First-principles data

Q: What does harmonic transition-state theory on optB88-vdW//rev-vdW-DF2 give for the surface step MoF6* + B* → MoF5* + BF* on the (110) face of molybdenum (remark: the same calculation in rev-vdW-DF2 missed its lab check on barriers; further bonds break past the saddle)?
A: The log10 of the backward rate constant in site⁻¹ s⁻¹ at 300 °C and unit coverages is -12.7.

Task: estimate the r²SCAN + T-matrix and Boltzmann transport result for Bi substituting for Si (Bi(Si)) in 4H-SiC (4H structure, h site of the Si sublattice, defect charge +1, 1 × 10^20 defects per cm³, scattering by free carriers omitted) (remark: this method missed its lab check on dopants that give free carriers).
Answer: mean rate of pure mass-difference scattering of phonons by defects at 2 THz 5.1 ns⁻¹, mean rate of pure mass-difference scattering of phonons by defects at 3 THz 75 ns⁻¹, mean rate of pure mass-difference scattering of phonons by defects at 4 THz 900 ns⁻¹, mean rate of pure mass-difference scattering of phonons by defects at 6 THz 120 ns⁻¹, mean rate of pure mass-difference scattering of phonons by defects at 8 THz 61 ns⁻¹ and mean rate of pure mass-difference scattering of phonons by defects at 12 THz 69 ns⁻¹

Q: What does r²SCAN+rVV10 give for one Ga atom on free-standing pristine monolayer 1H-MoS2 (at the transition state for passing through)?
A: The perpendicular distance from the mid-plane of the sheet is 0.84 angstrom, the q_Bader(Ga) is 0.84 e, the Hirshfeld-partitioned spin magnetization on Ga is 0.07 μ_B, the total magnetisation is 1 μ_B, the minimum Ga–S distance is 2.13 angstrom and the minimum Ga–Mo distance is 2.40 angstrom.

Task: estimate the r²SCAN+rVV10 result for the reaction Zn-O + H2O → Zn-OH + H-O of one molecule with one Zn-O bond in amorphous InGaZnO4 (at one 2.06 Å bond picked as typical, with the attacked Zn bonded to 5 O, and the leaving O to 1 Ga, 1 Zn and 2 In at angles of 95°, 104° and 125° to the bond, in the product) (remark: a learned potential made the glass; other bonds change too; the molecule falls apart with no barrier).
Answer: Zn···O separation of the attacked centre and the leaving atom 3.17 angstrom, separation between the Zn under attack and the incoming molecule's O 1.95 angstrom, distance between the O of the molecule and the transferred H 1.47 angstrom and d(O_leaving–H_transferred) 1.02 angstrom